Computed values

Y-doped, O-deficient Pca2_1 ZrO₂ with Y on 6.25% of cation sites and O vacancies on 1.56% (charge-compensating) plus 3.12% (uncompensated) of the O sites, 0 GPa, Zr₃₀Y₂O₆₁ quasirandom supercell, single configuration, single domain, 1-axis on the long axis, 3-axis on the polarization vector as defined from cubic fluorite / PBEsol (remark: not checked against measurements) / elastic constant C11 338 GPa / elastic constant C22 346 GPa / elastic constant C33 336 GPa / elastic constant C23 119 GPa / elastic constant C13 113 GPa / elastic constant C12 139 GPa
amorphous Ga-Zn oxide (Ga:Zn = 5:1), Ga atom (bonded to 4 O; 2.66 Å from the defect) at interstitial H (charge -1; as a hydroxyl; nearest metals Ga at 2.3 Å, Zn at 2.4 Å, Ga at 2.5 Å, Ga at 2.6 Å and Ga at 2.7 Å) / LAK on r2SCAN geometries (remark: such values missed their lab check; a learned potential made the glass; metals trap two of the electrons, and in HSE06 such forms are almost never as stable as charge +1; includes a lasting rearrangement of the glass; the sign means little, as η is near 1) / quadrupole coupling C_Q of ⁷¹Ga 9.2 MHz
YAl3N4 in Cm, Ni on Al's site, an ordered alloy, on the 2a site with 4 N neighbours at a mean 1.96 Å / DD-RSH-CAM (remark: the carriers may be the host's own; a charge may not be stable; a further charge may be stable; this method missed its lab check) / highest stable charge 5 e
CoCp(CO)2 adsorbed on amorphous Al2O3 with 7.2 F per nm², coverage 0.90 × 10¹⁴ cm⁻², molecular state / rev-vdW-DF2//r2SCAN+rVV10 (remark: not checked against measurements; one small patch, and a learned potential made the glass; the surface is metastable, as it has a lower form; a bond of the surface opens) / adsorption energy (negative if bound) -1.15 eV
the gas-phase dissociation PbF4⁺ → PbF3 + F⁺ / ωB97M-V//ωB97X-D3(BJ) (remark: not checked against measurements) / dissociation energy at 0 K 6.95 eV
reaction CNH* → NH* + C* on Si-terminated C54-TiSi₂(111) / optB88-vdW//rev-vdW-DF2 (remark: the same calculation in rev-vdW-DF2 missed its lab check; the surface itself rearranges) / activation barrier from the adsorbed reactant 0.57 eV
Si(111), with one H on each top Si atom, etch step (*Si)3SiBr + HF(g) → (*Si)2SiBrF + *SiH (HF breaking the Si-Si back bond), 1.15 nm² cell / RPBE//r2SCAN+rVV10 (remark: r2SCAN+rVV10 missed its lab check on barriers; other bonds change too) / activation barrier (from the adsorbed state) 2.24 eV / transition-state energy (relative to the separated reactants) 2.18 eV / reverse barrier 1.83 eV
an isolated pair of neutral Fe and Lu atoms, lowest electronic state found, relative to the separate atoms / scalar-relativistic Hartree-Fock (remark: not checked against measurements) / interaction energy (0.3 Å apart) 10124.7 eV / interaction energy (0.35 Å apart) 6713.2 eV / interaction energy (0.4 Å apart) 4529.8 eV / interaction energy (0.45 Å apart) 3132.7 eV / interaction energy (0.5 Å apart) 2227.6 eV / interaction energy (0.6 Å apart) 1195.2 eV
HfZrO4 in Pc, Ti on Hf's site, polar orthorhombic phase, Hf and Zr in alternate (001) planes, charge +1, spin 1/2, about C1 symmetry, nucleus: O with 2 Hf at 2.02 to 2.20 Å and 1 Zr at 2.15 Å, 5.08 Å from the atom with the most spin / PBEsol on HSE06 geometries (remark: a lower, rearranged state exists) / isotropic ¹⁷O hyperfine coupling a -2.13 MHz / axial ¹⁷O hyperfine coupling b (A∥ = a + 2b) -4.89 MHz / quadrupole coupling eQVzz/h of ¹⁷O 1.48 MHz / net spin on the atom (in its Voronoi cell) 0.030 electrons
zinc-blende BP, H_P defect, neutral, H relaxed off-center / HSE06 (remark: from a small supercell, whose images affect the defect strongly) / distance from H to B (the nearest B among the neighbors of H and of its starting site) 1.18 Å / stretching force constant between H and B (the nearest B among the neighbors of H and of its starting site) 22.8 eV/Å² / distance from H to P (the 3 nearest P among the neighbors of H and of its starting site) 2.53 Å / stretching force constant between H and P (the 3 nearest P among the neighbors of H and of its starting site) 1.3 eV/Å² / distance from H to B (the 2nd to 4th nearest B among the neighbors of H and of its starting site) 2.55 Å / stretching force constant between H and B (the 2nd to 4th nearest B among the neighbors of H and of its starting site) 0.5 eV/Å²
bare W(100) slab, one impact of a neutral 8 eV He atom, incident along the normal, on a line that passes 0.35 Å from W 1.5 Å below the top and 1.87 Å from W 3.1 Å below the top, slab at 0 K, depths below the host's highest atom, negative above it / r2SCAN molecular dynamics (remark: one trajectory, not a mean) / kinetic energy of the slab (at 88.5 fs) 0.21 eV
alpha-quartz SiO2 in P3221, Ag on Si's site, in its lowest form at each charge / HSE06 (remark: depends on the cell's size; not checked against measurements) / relaxation volume (charge -1, Fermi level at the valence band top) 28.8 Å³ / relaxation volume (charge -1, Fermi level at the conduction band bottom) 12.0 Å³ / slope of the formation energy with tensile biaxial strain in the (001) plane (charge -1, Fermi level at the valence band top) -71 meV/% / slope of the formation energy with tensile strain under uniaxial stress along [100] (charge -1, Fermi level at the valence band top, minimum over orientations) -45 meV/% / slope of the formation energy with tensile strain under uniaxial stress along [100] (charge -1, Fermi level at the valence band top, maximum over orientations) -12 meV/%